{"formula": "ordered HfSe1.75S0.25", "sg": "Pm, No. 6", "xc": "PET-OMat-S+D3(BJ) (machine-learned potential)", "bulk modulus [GPa]": 32}
{"formula": "In3Al3GaP2As5", "sg": "Cm, No. 8", "xc": "MACE-MPA-0 (machine-learned potential)", "bulk modulus [GPa]": 68}